compound & functional & nearest-neighbour C_ads–Ir_surf distance [Å] & intramolecular C–H bond length of the adsorbed species [Å] & intra-adsorbate C–C bond length [Å] \\
\hline
CHCHCH* on Ir(100) & rev-vdW-DF2 & 2.05 & 1.10 & 1.44 \\